GGA-PBEsol predicts that hexagonal La2PtCuP2 (space group P-6m2, hexagonal) has a compression modulus of 114 GPa.

MACE-MPA-0 (machine-learned potential) gives tetragonal SrCaLa2Au (space group P4/mmm, tetragonal) a compression modulus of 26 GPa.